Calculated properties

Cl$_2$Ge$_3$S$_2$ (C2/m, monoclinic) / r2SCAN+rVV10 shifted to the HSE06 gap / refractive index at long wavelengths: 2.83 / electronic permittivity: 8.00 / refractive index at 589 nm: 3.31 / birefringence at long wavelengths: 0.159 / birefringence at 589 nm: 0.587 / onset of direct absorption at 1 per μm: 2.14 eV
Li3Nd2SmTe6 (C2/m) / HSE06 hybrid DFT (remark: 4f levels left out) / calculated least direct gap: 2.03 eV / calculated band gap with spin-orbit coupling: 1.09 eV / calculated least direct gap with spin-orbit coupling: 1.96 eV
CsSSeY (P6$_3$mc, hexagonal) / r2SCAN+rVV10 / hole mass (in the ab plane): 0.72 m_e / hole mass (along c): 49 m_e
K4Sc3US8 (R-3m) / r2SCAN meta-GGA / spin polarisation of current: 98 %
Ag$_2$CoSc$_8$ (C2/m, monoclinic) / r2SCAN meta-GGA / mean spins with what they induce (Co): 0.88 μB
Sn$_2$SrTe$_3$ (Immm, orthorhombic) / r2SCAN+rVV10 / calculated least direct gap with spin-orbit coupling: 0.67 eV
titanium nitride (R3m, rhombohedral) / r2SCAN meta-GGA / mean Bader charge (Ti): 1.76 e / mean Bader charge (N): -1.76 e
Ag$_5$Ge (Cmmm, orthorhombic) / r2SCAN meta-GGA / nearest neighbours (Ag–Ag): 2.87 Å / nearest neighbours (Ag–Ge): 2.88 Å
SSeTc (F$\bar{4}$3m, cubic) / r2SCAN meta-GGA / r2SCAN gap without the coupling: 0.25 eV
VMnRuPt (Pmmm) / r2SCAN meta-GGA / interband ε2 (0.5 eV): 52 / interband ε2 (0.75 eV): 39 / interband ε2 (1 eV): 31 / interband ε2 (1.25 eV): 36 / interband ε2 (1.5 eV): 35 / interband ε2 (2 eV): 35
AcNpO$_6$Rb$_2$ (Fm$\bar{3}$m, cubic) / r2SCAN meta-GGA / electrons per atom (filled shells, Rb 4p): 5.9 / band centre from the valence band top (filled shells, Rb 4p): -9.43 eV / electrons per atom (filled shells, Ac 6d): 1.1 / band centre from the valence band top (filled shells, Ac 6d): -2.41 eV / electrons per atom (filled shells, Ac 5f): 0.5 / band centre from the valence band top (filled shells, Ac 5f): -1.89 eV
Al$_2$BaCu (R$\bar{3}$m, rhombohedral) / r2SCAN meta-GGA / absorption of a small sphere in water (400 to 700 nm): 17 μm²/μm³ / absorption of a small sphere in water (700 to 1350 nm): 9.3 μm²/μm³
La2VZnN (P4/mmm) / r2SCAN meta-GGA / mean Bader charge (La): 1.27 e / mean Bader charge (V): 0.40 e / mean Bader charge (Zn): -1.13 e / mean Bader charge (N): -1.81 e
hafnium lead carbide (P6$_3$/mmc, hexagonal) / r2SCAN meta-GGA / elastic constant (C11): 258 GPa / elastic constant (C12): 83.9 GPa / elastic constant (C13): 71.0 GPa / elastic constant (C33): 243 GPa / elastic constant (C44): 76.4 GPa
CdMgSe$_2$ (P$\bar{4}$m2, tetragonal) / GW (G0W0 from r2SCAN) / calculated least direct gap: 3.08 eV / quasiparticle weight at valence top: 0.78 / quasiparticle weight at conduction bottom: 0.81 / calculated band gap with spin-orbit coupling: 2.96 eV / calculated least direct gap with spin-orbit coupling: 2.96 eV
AgIn$_2$Sn (P4/mmm, tetragonal) / r2SCAN meta-GGA / electrons per atom (filled shells, Ag 4d): 9.8 / band centre from the Fermi level (filled shells, Ag 4d): -5.24 eV / electrons per atom (filled shells, In 5s): 1.3 / band centre from the Fermi level (filled shells, In 5s): -4.98 eV / electrons per atom (filled shells, In 5p): 2.0 / band centre from the Fermi level (filled shells, In 5p): -3.67 eV